DFT results

crystal  space group  theory  remark  formation enthalpy [eV atom⁻¹]
Sn2SO3  R-3m  MACE-MPA-0 (machine-learned potential)  -  -1.28
TaCoGe (tantalum cobalt germanide)  Pnma  LDA  doubtful: it includes the strain energy of another functional's geometry  -0.51
TaWS2Se2  R3m  r²SCAN+D3(BJ)  -  -0.94
ordered RuPdSb0.25As0.75  P-43m  PET-OMAD-S (machine-learned potential)  -  -0.12
ScNbFeGe2  C2/m  MACE-MPA-0 (machine-learned potential)  -  -0.52
BeCd3TeSe3  R3m  HSE06  -  -0.69
MgHf4Zn  P4/mmm  HSE06  doubtful: it includes the strain energy of another functional's geometry  -0.07
Cr4Fe5 intermetallic  I4/mmm  r2SCAN  doubtful: the run may have ended in a false, metastable or unconverged electronic or spin state  0.21